crystal	space group	theory	high-frequency dielectric constant	lowest optical phonon frequency at Γ [1/cm]	frequency of the highest optical mode at the Γ point (LO–TO splitting included) [1/cm]
orthorhombic As1 Cs3 O4	Imm2, #44	r2SCAN	2.77	47	825